r2SCAN on r2SCAN+rVV10 geometries gives a surface Co atom (bonded to 9 Co, and to Cl of the adsorbate; 0.1 Å above the adsorbate-free surface's top heavy atom; one of 6 alike) beside reacted MoCl5 (split into Cl4Mo (on Co) and Cl (on Co)) on uncovered (0001) face of cobalt (θ = 1.19 nm⁻²) (remark: other products may be lower) a ground-state QTAIM charge of Co of 0.15 e, a Bader charge of Co with the core hole (hole charge included) of 0.02 e, a m$_{spin}$ at the Co site (ground state) of 1.89 Bohr magnetons and a Co atomic spin moment (core-hole state) of 0.55 Bohr magnetons.

r2SCAN+rVV10 gives hydroxylated m-HfO$_{2}$ (001) surface, bridging OH density 7.6 nm⁻², following replacement of 3.8 OH nm⁻² by F (1.05 nm² supercell) a vacuum potential energy step change from the unmodified surface, relative to the deep-slab potential of 0.78 eV.

ωB97M-V/SMD//B3LYP-D4 with 12 explicit outer waters gives the aqueous equilibrium [NbF5(OH)]⁻ + HF ⇌ [NbF6(H2O)]⁻ (remark: not checked against measurements, and ωB97M-V/SMD's mean absolute error on binding constants is 1.8 log units) a base-10 logarithm of the equilibrium constant at 25 °C of 0.7 and a standard Gibbs energy of reaction (Δ$_{r}$G°) at 25 °C of -4.3 kJ/mol.

transition-state theory on PBEsol predicts that a rhodium adatom on iridium (110) (remark: the same calculation in r2SCAN+rVV10 missed its lab check on barriers) has a hopping rate per path in the second easiest direction at 25 °C of 9.4e-16 s⁻¹, a hopping rate per path in the second easiest direction at 100 °C of 2.7e-10 s⁻¹, a hopping rate per path in the second easiest direction at 250 °C of 0.00044 s⁻¹ and a hopping rate per path in the second easiest direction at 400 °C of 1.2 s⁻¹.

HSE06 on r2SCAN geometries gives an In atom (bonded to 6 O; 3.89 Å from the defect) at an O vacancy holding two H (charge 0; as two H on metals; the missing O was bonded to 2 In and 1 Zn; nearest metals In at 2.1 Å, In at 2.1 Å, Zn at 2.2 Å, In at 3.2 Å and Zn at 3.2 Å) in amorphous In-Ga-Zn oxide (In:Ga:Zn = 5:1:3) (remark: such values missed their lab check, which had only other elements; a learned potential made the glass) a ¹¹⁵In C_Q of 169 MHz.

r2SCAN predicts that zinc blende AlN doped with 16.7% Yb on the cation sites (stress-free, Al$_{40}$Yb$_{8}$N$_{48}$ SQS supercell, one configuration) (remark: not checked against measurements) has a lattice parameter a of 4.499 angstrom.

PBEsol + Landauer transport predicts that the IrAl(110)/C/IrAl(110) sandwich (CsCl-type IrAl, 7.9 C atoms per nm²) (bottom-up layer sequence, 0° between close-packed rows) (remark: the same calculation in r2SCAN missed its lab check on sharp joins of pure metals; an idealized interface; a lower structure may exist) has an AR of 5.34 fΩ m², an electron reflection coefficient R (mean) of 63.2 % and an area-normalised Landauer conductance, G/A of 0.1184 ×10¹⁵ S/m².

optB88-vdW//r2SCAN+rVV10 predicts that the reaction Hf(NMe2)4 → HfC8H24N4(H2)* (in which the surface's O-H bond parts, with what it took from the surface in brackets; Hf(NMe2)4 = tetrakis(dimethylamido)hafnium) at a full inhibitor layer of trimethoxy(propyl)silane (bound by Si(nPr)(OMe)3 + H* → SiC5H13O2* + CH4O; 2.0 per nm²), less one molecule per cell, on a-WO$_{3}$ with 4.1 OH/nm² (W native oxide model) (surface cell area 1.46 nm²) (remark: not checked against measurements; from a constrained structure, not a true saddle; one patch of a glass that a learned potential made) has a TS energy relative to separated reactants of 2.62 eV and an energy barrier with respect to the adsorbed state of 4.03 eV.